Computed values

[DFT-PBE] rhombohedral PbSiC2 (R3m, No. 160), biaxial ε∥ = -2%, (0001) plane: lattice strain perpendicular to the (0001) planes = 0.673 %
[PBE+U] orthorhombic Sr2LaMn3O7 (Pmmm, No. 47): maximum local spin moment = 4.290 μ_B
[GFN1-xTB (tight binding)] rock-salt AgCl (Fm-3m), -3% biaxial strain in the (111) plane, other dimensions held: theoretical bandgap = 1.77 eV; vs lab value: unstrained AgCl (Fm-3m): band gap 3.25 eV (indirect)
[PET-OMAD-S (machine-learned potential)] HfZrSi2O8 (C222), +0.5% uniaxial strain along [100]: E_strained − E_unstrained = 0.150 meV per atom, uniaxial normal stress (compression negative) = 0.891 GPa
[RPBE] Cu2PdSn (F-43m), on the lattice of Cu2NiSn: average DOS within approximately ±0.2 eV of the Fermi level = 0.282 states/eV per atom, average Fermi velocity = 11.38 10⁵ m/s
[HSE06@PBE] potassium iodide (KI), two-dimensional structure: valence band maximum below the vacuum level = 6.45 eV
[MS2] monoclinic WGeSi (Cm, No. 8): average DOS within approximately ±0.4 eV of the Fermi level = 0.187 states/eV per atom
[DFT-PBEsol] tetragonal Ge3ZrTi2O9 (P4/mmm, No. 123): ΔEf = -2.05 eV atom⁻¹
[GFN1-xTB (tight binding)] β-silicon nitride, -3% uniaxial strain parallel to [1-100]: softest optical mode frequency at q = 0 (negative if unstable) = 137.8 cm⁻¹
[DFT (r2SCAN)] orthorhombic PTaO4 (Cmmm, No. 65): theoretical bandgap = 0.00 eV
[DFT-PBEsol] elpasolite cesium silver antimony chloride, [110]–[001] shear strain: +5.4% (remark: doubtful): directionally averaged hole effective mass (harmonic mean) = 0.366 m_e
[DFT-PBEsol] Cd4SiS6 (Cc): directionally averaged hole effective mass (harmonic mean) = 1.212 m_e
[DFT (LDA)] monoclinic PbGe3Se4 (Pm, No. 6), biaxial ε∥ = +3%, (001) plane: theoretical smallest valence-to-conduction band gap at the same k-point = 0.898 eV
[MACE-MPA-0 (machine-learned potential)] Pb2Ge5C (P3m1): softest optical mode frequency at q = 0 (negative if unstable) = 26.91 cm⁻¹
[WC] hexagonal Li2MgPb (P63/mmc, No. 194): ΔEf = -0.25 eV atom⁻¹
[DFT-PBEsol] tetragonal Ba2ZrTiO6 (P4/mmm, No. 123) (remark: doubtful): electron effective mass m* = 0.67 m_e
[DFT-PBEsol] orthorhombic tantalum pentoxide (Ta2O5) (Pbam, No. 55) (remark: doubtful: it includes the strain energy of another functional's geometry): ΔEf = -2.79 eV atom⁻¹; vs lab value: Ta2O5 (phase not stated): formation enthalpy -488.8 kcal/mol (298 K, combustion calorimetry)
[DFT-PBEsol] Cs2Tl2Br3Cl3 (Fmm2), -0.8% uniaxial strain along [010] (remark: doubtful: the gap is so narrow that the bands may be inverted): electron effective mass m* = 0.22 m_e
[DFT (LDA)] NiAs-type chromium antimonide, pressurized to 5 GPa: volumetric strain = -4.128 %
[DFT (r2SCAN)] orthorhombic HfZr2GeS8 (Pmm2, No. 25): electron effective mass m* = 0.41 m_e
[DFT (LDA)] monoclinic Sn3GeO4 (Cm, No. 8): mean atomic volume = 16.0 Å3/atom
[PBEsol+U] orthorhombic Pb2HfTiS6 (Pmm2, No. 25) (remark: doubtful: it relaxed to a cell whose proportions differ from the given one's by over 8%): mean atomic volume = 23.6 Å3/atom
[rSCAN] monoclinic Ir2PtCoSi4 (Pm, No. 6) (remark: doubtful: it includes the strain energy of another functional's geometry): ΔEf = -0.65 eV atom⁻¹
[hybrid DFT (HSE06)] GaGe2SbS5, two-dimensional structure, at the lattice parameters of ScGe2SbS5: theoretical bandgap = 1.08 eV